DFT results

An ultrathin sheet of molybdenum trioxide (in-plane strain: +0.8%, biaxial) was studied in HSE06 hybrid DFT, where its calculated smallest direct gap equals 4.258 eV.
Within HSE06 hybrid DFT, an ultrathin sheet of InSbSTe2 (at the lattice parameters of BiSbSTe2) (remark: doubtful) is found to have an electron affinity of 4.98 eV.
Within LAK, the zinc molybdenum tungsten nitride Zn6MoWN8 (space group Pm, monoclinic) is found to have a calculated band gap of 2.68 eV.
An ultrathin sheet of VPtS2Se2 was studied in DFT (PBE), where its calculated band gap equals 0.00 eV.
Within DFT (PBE), the lithium bismuth niobium oxide Li2BiNbO6 (space group R-3, rhombohedral) (pressurized to 8 GPa) is found to have a calculated smallest direct gap of 1.849 eV.
Zr2CN (space group P4/mmm, tetragonal) ((100) plane strained biaxially by +3%) was studied in DFT-LDA (remark: without LO-TO splitting), where its highest zone-center phonon equals 519 cm⁻¹.
the potassium lithium lead chloride KLiPb2Cl6 (space group P4/mmm, tetragonal) was studied in DFT (PBE), where its formation energy equals -1.38 eV per atom.
Mg2ZrTiS6 (space group R3) was studied in PET-OMAD-S (machine-learned potential), where its bulk modulus equals 75 GPa.